DFT results

Mg1 S5 Te1 Zn5 in P3m1, neutral antisite S on the Te sublattice (STe), 48-atom cell, μ_i = μ_i(pure element)
functional: r2SCAN
ΔE_f: -1.37 eV

Ag1 Sn4 in Ccce
functional: LDA
remark: doubtful: it includes the strain energy of another functional's geometry
ΔH_f: 0.01 eV per atom

Ge4 Ni3 Pt1 Sr2 in P-4m2, neutral Sr interstitial (Sr_i), 30-atom simulation cell
functional: r²SCAN+SOC
electronic DOS in a window of about ±0.4 eV centered on the Fermi energy: 0.444 states/eV per atom

Ba2 F6 Ni1(0001) slab in P-3m1, film thickness 9.0 Å
functional: PBEsol
VBM depth below vacuum: 3.98 eV

Hf3 Pd5 in P4/mmm
functional: MACE-MPA-0 (machine-learned potential)
C44: 56.23 GPa
Hill-averaged Poisson ratio: 0.352

Br6 Na3 Sc1(0001) slab in P-31c, film thickness 19.4 Å
functional: HSE12
calculated min. direct gap: 4.991 eV

Ga4 Ir1 Ru2 Sr1 in R-3m, Pt replacing Ir (PtIr), substitution level 1/4
functional: r2SCAN
electronic DOS in a window of about ±0.4 eV centered on the Fermi energy: 0.475 states/eV per atom

Cu1 Pt2 W1 in Cmmm
functional: r2SCAN
unit-cell parameter a: 3.925 Å
lattice parameter b: 3.930 Å
c-axis lattice parameter: 7.453 Å
calculated density: 18.42 g cm⁻³
average nearest-neighbour interatomic distance: 2.690 Å
average distance between W and its 12 nearest neighbours: 2.752 Å

Hf6 Mn1 Zn5(001) slab in Immm, film thickness 6.8 Å
functional: SevenNet-l3i5 (machine-learned potential)
surface energy: 1.09 J/m2

In3 Se2(100) slab in Fdd2, film thickness 9.1 Å
functional: HSE06
remark: doubtful: it includes the strain energy of another functional's geometry
surface energy: 0.22 J/m2

ordered Mg0.25Zn0.75O in P21/m, neutral missing Zn atom (VZn) (site 1 of 3), 32-atom simulation cell
functional: r2SCAN
average outward displacement of the defect's nearest neighbors: 0.120 Å
maximum host-atom displacement: 0.128 Å

Nb1 Pd1 in P4/mmm
functional: r2SCAN
electronic DOS in a window of about ±0.2 eV centered on the Fermi energy: 0.799 states/eV per atom
Fermi-surface average of v_F: 5.142 10⁵ m/s